{"compound": "nitrided SiO2 on the polar faces of 4H-SiC", "system": "Si atom (bonded to 4 O at 1.59 to 1.66 Å; 2.4 Å from the defect's centre; 3.1 Å into the amorphous SiO2 from the interface at the C face (000-1) of 4H-SiC) at an O vacancy (charge +1; spin moment 1 μB; 5.4 Å into the amorphous SiO2 from the interface at the C face (000-1) of 4H-SiC) in a stack", "method": "HSE06 ΔSCF", "remark": "atoms' shifts narrowly missed their lab check; one small model of the interface; the mean of any spin-split line; the carrier is trapped on other atoms nearby; the frozen core made Si's shifts 12% too large in test molecules", "Si 2p core-level shift (CLS) referenced to the same atom in the defect-free cell [eV]": 0.13}
{"compound": "SiO2/Si(001) (biaxial strain: 1.5%, compressive)", "system": "Si atom (bonded to 4 O at 1.61 to 1.62 Å; bonded to the added O; 4.7 Å into the amorphous SiO2 from the interface) at interstitial O (charge -1; spin moment 1 μB; 4.1 Å into the amorphous SiO2 from the interface) in a stack", "method": "HSE06 ΔSCF", "remark": "atoms' shifts narrowly missed their lab check; one small model of the interface; the mean of any spin-split line; includes a wider rearrangement of the stack; atoms move off their sites; a lower structure may be missing; the frozen core made Si's shifts 12% too large in test molecules; includes this model's interface dipole; not converged with the cell's size", "silicon 2p core-electron binding energy relative to its average inside the Si with the defect absent [eV]": 3.76}